DFT results

HSE06 hybrid DFT gives a vacancy of O next to a vacancy of O in hexagonal La2O3 in P-3m1 (charge -3, spin 3/2, on the O site with 4 La at a mean 2.39 Å and the O site with 4 La at a mean 2.39 Å, about C2h symmetry, nucleus: La with 7 O at 2.37 to 2.78 Å, 3.8 Å from the atom with the most spin, mean of 2 alike) (remark: hardly checked against measurements for such a metal; the ground state is unsure; the orbital term is left out, and may be large; the isotropic part lacks core polarization) a ¹³⁹La A-tensor principal component (smallest in magnitude) of -27.9 MHz, an intermediate-magnitude principal value of the HFC tensor A(¹³⁹La) of -28.0 MHz and a largest-magnitude principal value of the ¹³⁹La hyperfine tensor of -36.1 MHz.